{"formula": "PbHI3", "sg": "#2", "xc": "r2SCAN+rVV10", "volume [Å³/atom]": 37.6}
{"formula": "Pd3Se2", "sg": "#155", "xc": "r2SCAN", "volume [Å³/atom]": 18.9}
{"formula": "Ti3Si0.5As0.5", "sg": "P42/n", "case": "random alloy", "xc": "r2SCAN", "volume [Å³/atom]": 16.4}
{"formula": "GdTi0.625Al0.375O3", "sg": "#62", "case": "randomly mixed alloy", "xc": "r2SCAN+U", "volume [Å³/atom]": 11.3}
{"formula": "Zn0.75Mn0.25S", "sg": "#216", "case": "randomly mixed alloy", "xc": "r2SCAN", "volume [Å³/atom]": 20.1}
{"formula": "Ca6MoO8", "sg": "I4/mmm", "xc": "r2SCAN+U", "volume [Å³/atom]": 14.2}
{"formula": "rock-salt MnN", "sg": "Fm-3m", "xc": "r2SCAN", "volume [Å³/atom]": 9.2}
{"formula": "YPSe3S", "sg": "#2", "xc": "r2SCAN+rVV10", "volume [Å³/atom]": 26.6}
{"formula": "Sc0.75Zr2.25Fe2Si3", "sg": "#63", "case": "randomly mixed alloy", "xc": "r2SCAN", "volume [Å³/atom]": 16.0}
{"formula": "Sc0.2In1.8Ge2O7", "sg": "C2/m", "case": "random alloy", "xc": "r2SCAN", "volume [Å³/atom]": 12.9}
{"formula": "In0.622Al0.378Sb", "sg": "F-43m", "case": "random alloy", "xc": "r2SCAN+rVV10", "volume [Å³/atom]": 32.4}
{"formula": "Nb3Te0.75Pb0.25", "sg": "#223", "case": "randomly mixed alloy", "xc": "r2SCAN", "volume [Å³/atom]": 18.5}
{"formula": "Ti2In0.25Al0.75N", "sg": "#194", "case": "randomly mixed alloy", "xc": "r2SCAN", "volume [Å³/atom]": 13.4}
{"formula": "AgGa(Te0.9S0.1)2", "sg": "#122", "case": "randomly mixed alloy", "xc": "r2SCAN+rVV10", "volume [Å³/atom]": 29.1}
{"formula": "Ba3Nb1.5As0.5O8", "sg": "R-3m", "case": "random alloy", "xc": "r2SCAN", "volume [Å³/atom]": 17.0}
{"formula": "Nb2VO6", "sg": "#136", "xc": "r2SCAN+U", "volume [Å³/atom]": 11.6}